Calculated properties

| formula | symmetry | functional | remark | energy relative to the P63mc structure [meV/atom] |
|---|---|---|---|---|
| 3C-SiC | - | PBEsol | - | 1.19 |
| zinc-blende ZnS | - | r²SCAN+D3(BJ) | doubtful: it includes the strain energy of another functional's geometry | -0.32 |
| WC-type MoN | P-6m2, no. 187 | PET-OMAD-S (machine-learned potential) | doubtful: it includes the strain energy of another functional's geometry | 96.79 |